Calculations on VCoSi (space group Pnma, No. 62) with r2SCAN yield a density of states within about 0.4 eV of the Fermi level of 0.660 states/eV per atom. With SevenNet-0+D3(BJ) (machine-learned potential), we obtain for an I-on-Se substitution (site 3 of 4) in Bi$_{3}$Sb$_{3}$Se$_{4}$Te$_{5}$ (space group P1, No. 1) (1 of 8 replaced) a substitution energy of -0.24 eV.